First-principles data

With r2SCAN, we obtain for Sr$_{2}$Cd$_{2}$SiGe (space group P4mm) (remark: doubtful) a ħω_p (directional average) of 1.662 eV, an unscreened plasma energy in the basal plane of 2.011 eV, a direction-averaged ρλ of 111.3 10⁻¹⁶ Ω m², a product of resistivity and electron mean free path in the ab plane of 76.39 10⁻¹⁶ Ω m² and a c-axis resistivity scaling figure of merit (ρ$_{0λ}$) of 1317 10⁻¹⁶ Ω m².